Q: What does HSE06 give for AgAuZnSiSe4 (space group I-4)?
A: The density is 6.121 g/cm³, the mean distance to the nearest neighbour is 2.408 Å, the lattice constant a is 5.613 Å, the lattice constant c is 12.30 Å and the mean distance from the Au site to its 4 nearest neighbours is 2.615 Å.

Q: What does LAK give for WRuSiGe3 (space group Amm2)?
A: The density of states within about 0.2 eV of the Fermi level is 0.575 states/eV per atom.